DFT results

crystal	case	functional	remark	result
amorphous Al2O3 surface with F at an areal density of 7.2 atoms/nm²	F atom (bonded to Si, and to Al of the surface; F-Si 1.81 Å, F-surface Al 1.76 Å; one of 2 alike) of intact adsorbed SiF4, surface coverage 0.90 nm⁻²	r2SCAN on r2SCAN+rVV10 geometries	one small patch, and a learned potential made the glass; the surface is metastable, as it has a lower form; at best metastable, as a reacted form is lower; a bond of the surface opens	Bader charge on F in the ground state -0.87 e; Bader charge on F in the core-hole state, including the charge of the hole -0.05 e; ΔN_Bader of the adsorbate (core-hole state minus ground state, overestimates charge transfer) 0.17; initial-state ΔBE(F 1s) range across like atoms (max − min) 0.37 eV
single gas-phase pair of neutral Sc and Tc atoms	pair energy minus the sum of the isolated-atom energies, lowest state found	scalar-relativistic MP2	not checked against measurements	interaction energy at a separation of 0.9 Å 172.8 eV; interaction energy at a separation of 1 Å 101.7 eV; interaction energy at a separation of 1.1 Å 59.83 eV; interaction energy at a separation of 1.2 Å 34.01 eV; interaction energy at a separation of 2 Å -3.102 eV
otherwise H-covered Si(110)	reaction SiH2Br2(g) → SiH2Br* + Br* (dissociative adsorption) at two bonded surface atoms (bare Si and bare Si), 1.25 nm² cell	HSE06-D3(BJ)//r2SCAN+rVV10	not checked against measurements	pre-reaction adsorption energy (negative = energetically favorable) -0.69 eV; reaction energy ΔE (separated reactants → product) -2.79 eV
amorphous InGaZnO4	Zn atom (bonded to 4 O; 3.98 Å from the defect) at interstitial H (charge +1; as a hydroxyl; nearest metals Zn at 2.3 Å, Zn at 2.6 Å, Zn at 2.6 Å, Zn at 2.7 Å and Ga at 2.8 Å)	r2SCAN	such values missed their lab check; a learned potential made the glass	QCC C_Q for Zn-67 15.7 MHz; quadrupole asymmetry parameter η 0.54
cyclo[CH2CH2CHCHCH]* on Si-terminated hexagonal MoSi2(10-11)	-	RPBE//rev-vdW-DF2	the same calculation in rev-vdW-DF2 missed its lab check	formation energy referenced to gas-phase CH4 and H2 6.10 eV
B- and P-doped silica glass with B:P:Si = 3:2:14 (simulated as Si28B6P4O75)	one H2 molecule, site: bottleneck of one cell, ring atoms: 4 Si, 1 B, 2 P, 7 O, center to nearest atom of undisturbed glass: 1.96 Å, closest contact: H–O 2.35 Å	r2SCAN on r2SCAN+rVV10 geometries	not checked against measurements; the glass is a bond-switching model	energy barrier for permeation from the gas phase to the highest saddle point on the most favourable path through the glass 0.58 eV; migration energy E_m (deepest site to the peak of the lowest-barrier path across the glass) 0.63 eV
180° polarization domain wall on the (010) plane of orthorhombic Hf0.982Si0.018O2 (space group No. 29, Pca2_1)	tetragonal order parameter reversed, polar layers in phase, local symmetry Pbca, one randomly generated arrangement with 168 sites	r2SCAN+rVV10	-	a (single domain) 5.241 Å; lattice constant b (of a single domain) 5.007 Å; c (single domain) 5.038 Å
a free-standing (112) film of 6 cation layers cut from anatase (I41/amd) TiO2	with 1 × (O replaced by NH) on each face per 29 Å² cell	LDA on r2SCAN+rVV10 geometries	not checked against measurements	γ_surf (mean of both faces, relative to the crystal and free NH3 and H2O at 0 K) 1.6 J/m²; surface functionalization energy per O replaced by NH (from the bare film, reactant NH3, byproduct H2O, negative if downhill) 1.006 eV
L12 NbRh3	orientation-averaged, single crystal, diffuse surface scattering (p = 0)	RPBE + a Boltzmann size-effect model	not checked against measurements; its bulk resistivity comes from a calculation that missed its lab check	square-wire resistivity at 295 K and 5 nm linewidth 28.6 μΩ·cm; square-wire resistivity at 295 K and 10 nm linewidth 19.2 μΩ·cm; square-wire resistivity at 295 K and 20 nm linewidth 14.3 μΩ·cm; square-wire resistivity at 295 K and 50 nm linewidth 11.4 μΩ·cm
N2 adsorbed on W(110), with half a layer of O in threefold hollows (2×1)	coverage 0.88 per nm², intact	rev-vdW-DF2	-	shortest adsorbate–surface N–W distance 2.12 Å
RuAl(110) slab, initially bare, with F surface coverage of 16.0 atoms per square nanometre	removal of one surface atom as AlF3(g), surface area of 1.00 nm² per cell	RPBE//r2SCAN+rVV10	not checked against measurements; a rebuilt layer, which a real surface needn't reach; an upper bound; r2SCAN+rVV10's magnetism here may be an artefact	lowest removal energy found among the sites, with any ligands supplied by the surface 1.70 eV
Hf in place of one Ti atom 1.3 Å below the Al-terminated Al3Ti(110) surface	-	BEEF-vdW on rescaled rev-vdW-DF2 geometries	the same calculation in rev-vdW-DF2 missed its lab check on pure metals; reference state: run without spin, though it may be magnetic	ΔE_seg (this site minus the equivalent site at 4.0 Å depth) -0.01 eV
unimolecular decomposition of the isolated, weakly bound CH2Br2⁻ complex to CHBr2⁻ and atomic H	-	ωB97M-V//ωB97X-D3(BJ)	not checked against measurements	reaction energy for dissociation at 0 K 3.30 eV
polar o-ZrO2 with 9.38% of the cations replaced by Ce	zero pressure, one Zr29Ce3O64 SQS	r2SCAN+rVV10	-	cell volume normalised by the number of cation sites 34.62 Å³; mean polar shift of the anions from ideal fluorite positions 0.270 Å
the gas-phase reaction SiMe3(OEt) → SiMe3 + OEt	-	a collision-limit estimate on CCSD(T)//PBE0-D3(BJ)	not checked against measurements	common logarithm of an upper bound on the high-pressure-limit rate constant in s⁻¹ at 200 °C -35.1; common logarithm of an upper bound on the high-pressure-limit rate constant in s⁻¹ at 300 °C -25.5; common logarithm of an upper bound on the high-pressure-limit rate constant in s⁻¹ at 400 °C -18.8
aqueous cleavage of the Si-O bond of Si(OH)3-OAs(OH)2 (a cluster model of arsenic-doped oxide) by water	3 additional explicit water molecules, pure water, associative mechanism	ωB97M-V/SMD//B3LYP-D4	this method missed its lab check; in ωB97M-V/SMD it lies below a neighboring minimum, so is no barrier from that side	G(TS2) − G(separated reactants) for H transfer at 25 °C 76.7 kJ mol⁻¹